First-principles data

Compound	Space group	System	Functional	Remark	Result
a-In-Ga-O (cation ratio In:Ga = 2:1)	-	Ga atom (bonded to 5 O; 2.29 Å from the defect) at an O vacancy (charge 0; the missing O was bonded to 2 In and 2 Ga; nearest metals In at 1.8 Å, Ga at 1.8 Å, In at 2.1 Å, Ga at 2.3 Å and Ga at 3.7 Å)	HSE06 on r²SCAN geometries	such values missed their lab check; a learned potential made the glass	NQCC C_Q for Ga-71 17.2 MHz
Ti2AlC	P6_3/mmc, no. 194	Ar at a vacancy trap on the C sublattice, Ar next to 6 Ti, including the vacancy's formation, Ar taken from Ar gas, removed C referred to the pure element	r²SCAN+rVV10 on rescaled r²SCAN geometries	not checked against measurements	solution energy E_sol excluding zero-point energy 8.60 eV; solution energy with zero-point vibrational energy (ZPVE) evaluated at the r2SCAN level 8.66 eV
the gas-phase dissociative ionization e⁻ + WF5(SMe) → WF5 + SMe⁺ (rearranged) + 2 e⁻	-	-	ωB97M-V//ωB97X-D3(BJ)	not checked against measurements; far from the other functionals	E_th (thermochemical, 0 K) 9.99 eV
a-In-Ga-O (cation ratio In:Ga = 1:1)	-	O atom (bonded to 2 In and 1 Ga at 1.82 to 2.11 Å), defect-free, quenched sample 7	HSE06 on r²SCAN geometries	such values missed their lab check; a learned potential made the glass	C_Q (e²qQ/h) of ¹⁷O 5.93 MHz
baddeleyite-type HfO2	-	S_O–Ti_Hf, in its lowest form at each charge	r2SCAN	not checked against measurements	algebraically smallest eigenvalue of P_ij, the elastic dipole tensor, in the 0 charge state (positive if the crystal expands) 5.7 eV; intermediate eigenvalue of the elastic dipole tensor in charge state 0 (positive for lattice expansion) 16.8 eV; largest principal value of the elastic dipole tensor in charge state 0 (positive for lattice expansion) 19.9 eV
α-cristobalite SiO2(101) with 4.9 single Si-OH groups per nm²	-	reaction O-SiH2(NHtBu)* + O3 → O-SiH(NHtBu)(OOOH)* (oxidant's insertion; following O-H* + SiH2(NHtBu)2 → O-SiH2(NHtBu)* + tBuNH2; the grafted Si is bonded to one O of the surface), 1.63 nm² cell	transition-state theory on HSE06-D3(BJ)//r²SCAN+rVV10	not checked against measurements; one determinant describes ozone poorly	log k (base 10, s⁻¹) referenced to the adsorbed state, T = 300 °C 9.8; log k (base 10, s⁻¹) referenced to the adsorbed state, T = 400 °C 10.1
alpha-Al2O3	-	point defect Rh_Al, charge -1, spin 1/2, about C1 symmetry, nucleus: O with 4 Al at 1.81 to 2.01 Å, 4.27 Å from the atom with the most spin	r²SCAN on HSE06 geometries	the sign means little, as η is near 1	¹⁷O quadrupole coupling constant 2.07 MHz
Si-I	-	S_Si–F_i, net spin 0 μB at charge +1 and 1 μB at charge 0	HSE06	it has rearranged away from the named sites; depends on the cell's size; from an extrapolated curve; such barriers missed their lab check, and real ones can be far lower	E_b,n (classical, CC diagram, q = +1 before capture) 0.03 eV